Calculated properties

crystal	case	functional	remark	average phonon-defect relaxation rate 1/τ at 2 THz, force-constant change only [ns⁻¹]	average phonon-defect relaxation rate 1/τ at 3 THz, force-constant change only [ns⁻¹]	average phonon-defect relaxation rate 1/τ at 4 THz, force-constant change only [ns⁻¹]	average phonon-defect relaxation rate 1/τ at 6 THz, force-constant change only [ns⁻¹]	average phonon-defect relaxation rate 1/τ at 8 THz, force-constant change only [ns⁻¹]	average phonon-defect relaxation rate 1/τ at 12 THz, force-constant change only [ns⁻¹]
4H-SiC	In_{C} defect, 4H polytype, hexagonal (h) C site, charge +2, 3 unpaired electrons, no free-carrier scattering, 1e20 defects/cm³	PBEsol (partly with r²SCAN force constants) + T-matrix and Boltzmann transport	the same calculation in r2SCAN missed its lab check on dopants that give free carriers; the defect's scattering is probably a little low; leaves out scattering by the defect's spin or reorientation; from a small supercell, whose images affect the defect strongly	0.41	2.3	12	110	150	130